Calculated properties

| Crystal | Case | Method | Remark | SAM thickness (uncoated surface's top atom to molecules' top atom, H atoms excluded) [angstrom] |
|---|---|---|---|---|
| bare (110) surface of RuAl | ordered monolayer of the carboxylic acid C11H5F17O2 (R-COOH → RCOO* + ½ H2, R = 1H,1H,2H,2H-perfluorodecyl), 3.19 molecules per square nanometre, with 2 in the computational cell | rev-vdW-DF2 | this kind of calculation missed its lab check; r2SCAN+rVV10's magnetism here may be an artefact | 14.7 |
| clean Au(111) | ordered monolayer of the sulfonic acid C12H26O3S (R-SO3H → RSO3* + ½ H2, R = dodecyl), 3.43 molecules per square nanometre, with 1 in the computational cell | rev-vdW-DF2 | this kind of calculation missed its lab check; without the herringbone reconstruction | 12.8 |
| clean Al(111) | ordered monolayer of the thiol C12H23F3S (R-SH → RS* + ½ H2, R = 12,12,12-trifluorododecyl), 4.15 molecules per square nanometre, with 2 in the computational cell | rev-vdW-DF2 | this kind of calculation missed its lab check | 14.7 |
| clean Cu(100) | ordered monolayer of the amine C10H6F17N (R-NH2 → RNH2*, R = 1H,1H,2H,2H-perfluorodecyl), 2.25 molecules per square nanometre, with 1 in the computational cell | rev-vdW-DF2 | this kind of calculation missed its lab check | 9.8 |